First-principles data

According to GGA-PBEsol, C4H14Br2CoN2O6 (P21/c) has a V/N of 11 Å3/atom. According to LDA, CaAs (F-43m) has a DOS near EF (about ±0.2 eV) of 3.674 states/eV per atom, a mean Fermi velocity ⟨vF⟩ of 0.728 10⁵ m/s and a ΔE (vs. P-62m phase) of 924.7 meV/atom. At the r²SCAN level, IrCu5 (R32) shows a lattice constant a of 4.451 angstrom, a lattice parameter c of 12.67 angstrom, a D_calc of 11.69 g/cm3, a mean nearest-neighbour distance of 2.569 angstrom, a minimum first-shell coordination distance d_min of Ir of 2.570 angstrom and a maximum distance from Ir to its first-shell neighbors of 2.581 angstrom. According to rev-vdW-DF2, SnO (Pmn21) has a lattice constant a of 3.365 angstrom, a b lattice parameter of 5.861 angstrom, a lattice parameter c of 3.863 angstrom, a D_calc of 5.872 g/cm3 and a mean nearest-neighbour distance of 2.149 angstrom. When SnO (tetragonal, PbO (red) type, P4/nmm) is measured, the density is 6.25 g/cm³. According to LDA (VWN), TaSiGe (P3112) has a calculated E_gap of 0.0 eV. Experiment gives TaSiGe (phase not stated) a band gap of 0 eV (metallic, no gap). According to GGA-PBEsol, Cd2Zn3S2Te3 (R3m) (ε_biax = -1% in the (0001) plane) has a strain energy Es of 1.809 meV/atom and a direction-averaged in-plane stress σip (positive for tension) of -0.966 GPa. At the rev-vdW-DF2 level, beta-PbO (Pbcm) (at 1 GPa) shows a hole effective mass mh* harmonically averaged over directions of 1.943 m_0. At the HSE03 level, CeSn (Pm-3m) shows a total magnetic moment per atom of 0.6 μB/atom. According to r²SCAN, MoPt (Pmma) (+1.5% biaxial strain in the (001) plane) has a calculated E_gap of 0.0 eV. At the GGA-PBEsol level, SnC6Si (Amm2) shows a V/N of 17 Å3/atom. At the GGA-PBEsol level, MgAlInGeO6 (R3) (same cell size and shape as MgAlInSnO6) shows a hole effective mass mh* harmonically averaged over directions of 2.024 m_0. At the BEEF-vdW level, TaRhCoCd (I-4m2) (same cell size and shape as TaRhCoZn) shows a total magnetic moment per atom of 0.0 μB/atom.